{"formula": "Al₂Ni", "sg": "Fm3̄m", "xc": "PBEsol", "elastic constant C44 [GPa]": 53.40, "Voigt-Reuss-Hill Poisson ratio ν_VRH": 0.302, "aggregate compressional wave velocity VP [km s⁻¹]": 6.825, "transverse sound velocity vt of the polycrystalline aggregate [km s⁻¹]": 3.634, "θD^el [K]": 490.8}
{"formula": "8H-zinc sulphide", "case": "+2% equibiaxial strain in (0001)", "xc": "PBEsol", "lattice strain perpendicular to the (0001) planes [%]": -1.259}
{"formula": "AlGaN₃Sb", "sg": "Cc", "xc": "SevenNet-0+D3(BJ) (machine-learned potential)", "lowest zone-centre optic mode frequency (negative when imaginary) [cm^-1]": 104.5}
{"formula": "MoTe₄Ti", "case": "two-dimensional crystal", "xc": "PBEsol", "work function Φ [eV]": 4.8}